Simulation summary

compound & system & functional & remark & C_Q(¹¹⁵In) [MHz] \\
\hline
amorphous InGaZnO4 quenched at 270 K/ps & In atom (bonded to 6 O; 3.68 Å from the defect) at an O vacancy holding one H (charge -1; as H on metal; the missing O was bonded to 1 In, 1 Ga and 2 Zn; nearest metals Zn at 1.7 Å, Zn at 1.8 Å, Ga at 1.8 Å, In at 2.6 Å and Zn at 3.3 Å) & LAK on r2SCAN geometries & such values missed their lab check, which had only other elements; a learned potential made the glass; it may ionize in a larger cell; metals trap two of the electrons, and in HSE06 such forms are almost never as stable as charge +1 & -123 \\